Q: What does PET-OMat-S (machine-learned potential) give for tetragonal Sc2PN (P4/mmm)?
A: The shear modulus (Hill average) is 77.23 GPa, the Young's modulus (Hill average) is 192.9 GPa, the energy of mixing from ScN and ScP in the Fm-3m structure is 396.1 meV/atom, the Poisson's ratio (Hill average) is 0.249, the longitudinal speed of sound in a polycrystal is 7.984 km/s and the transverse speed of sound in a polycrystal is 4.614 km/s.

Q: What does MACE-MPA-0 (machine-learned potential) give for rhombohedral ordered K2.5Li0.5As (R-3m)?
A: The shear modulus (Hill average) is 7.22 GPa, the Young's modulus (Hill average) is 18.68 GPa, the elastic constant C11 is 30.65 GPa, the elastic constant C12 is 13.36 GPa, the elastic constant C13 is 3.88 GPa and the elastic constant C33 is 32.79 GPa.

Task: estimate the r2SCAN result for orthorhombic Mg2GaSbN4 (Pmc21).
Answer: shear modulus (Hill average) 71.23 GPa, Young's modulus (Hill average) 182.7 GPa, Poisson's ratio (Hill average) 0.283, longitudinal speed of sound in a polycrystal 7.035 km/s, transverse speed of sound in a polycrystal 3.872 km/s and elastic Debye temperature 547.3 K

Q: What does MACE-MPA-0+D3(BJ) (machine-learned potential) give for rhombohedral Ti5Pt5Ge3Si2 (R3m)?
A: The shear modulus (Hill average) is 58.17 GPa, the Young's modulus (Hill average) is 157.9 GPa, the elastic constant C11 is 265.4 GPa, the elastic constant C12 is 146.7 GPa, the elastic constant C13 is 139.1 GPa and the elastic constant C33 is 276.7 GPa.

Task: estimate the PET-OMAD-S (machine-learned potential) result for tetragonal Ca6HfSe6S2 (I4/mmm).
Answer: shear modulus (Hill average) 32.99 GPa, Young's modulus (Hill average) 79.78 GPa, highest zone-centre vibration of the computed cell 272.1 cm⁻¹, energy of mixing from Ca6HfS8 and Ca6HfSe8 in the Fm-3m structure 7.141 meV/atom, Poisson's ratio (Hill average) 0.209 and longitudinal speed of sound in a polycrystal 4.655 km/s

Task: estimate the PET-OMAD-S (machine-learned potential) result for tetragonal TiNb2Ge2 (P4/mbm).
Answer: shear modulus (Hill average) 91.03 GPa, Young's modulus (Hill average) 229.2 GPa, elastic constant C11 269.1 GPa, elastic constant C12 103.2 GPa, elastic constant C13 108.1 GPa and elastic constant C33 249.1 GPa

Task: estimate the PET-MAD-S 1.6 (machine-learned potential) result for orthorhombic Na3LiPo4Se4S4 (C222).
Answer: shear modulus (Hill average) 22.26 GPa, Young's modulus (Hill average) 57.42 GPa, highest zone-centre vibration of the computed cell 252.2 cm⁻¹, energy of mixing from NaPoSeS and LiPoSeS in the I-4m2 structure 1.856 meV/atom, Poisson's ratio (Hill average) 0.290 and longitudinal speed of sound in a polycrystal 3.659 km/s

Q: What does PET-OMat-S (machine-learned potential) give for tetragonal Pd10ZnCuBi2 (I4/mmm)?
A: The shear modulus (Hill average) is 38.95 GPa, the Young's modulus (Hill average) is 105.9 GPa, the highest zone-centre vibration of the computed cell is 219.5 cm⁻¹, the energy of mixing from Pd5ZnBi and Pd5CuBi in the P4/mmm structure is 2.029 meV/atom, the Poisson's ratio (Hill average) is 0.359 and the longitudinal speed of sound in a polycrystal is 4.020 km/s.

Task: estimate the PET-OMat-S (machine-learned potential) result for orthorhombic Co2ZrGe2 (Fmmm).
Answer: shear modulus (Hill average) 68.28 GPa, Young's modulus (Hill average) 178.8 GPa, Poisson's ratio (Hill average) 0.310, longitudinal speed of sound in a polycrystal 5.568 km/s, transverse speed of sound in a polycrystal 2.923 km/s and elastic Debye temperature 397.1 K

Task: estimate the PBEsol result for Ta3Pd (Pm-3n).
Answer: shear modulus (Hill average) 92.65 GPa, Young's modulus (Hill average) 244.4 GPa, elastic constant C11 431.1 GPa, elastic constant C12 121.9 GPa, elastic constant C44 64.91 GPa and highest zone-centre vibration of the computed cell 247.0 cm⁻¹

Task: estimate the PET-OMat-S (machine-learned potential) result for monoclinic Sc6Sb3AsSe2 (C2/m).
Answer: shear modulus (Hill average) 40.42 GPa, Young's modulus (Hill average) 102.3 GPa, Poisson's ratio (Hill average) 0.266, longitudinal speed of sound in a polycrystal 4.923 km/s, transverse speed of sound in a polycrystal 2.782 km/s and elastic Debye temperature 323.9 K

Task: estimate the SevenNet-l3i5 (machine-learned potential) result for monoclinic La3Sc3As2S (Cm) (remark: doubtful: the cells may differ in a second way, such as a distortion that only some of them made, so their differences needn't come from the stated change).
Answer: shear modulus (Hill average) 17.92 GPa and Young's modulus (Hill average) 48.42 GPa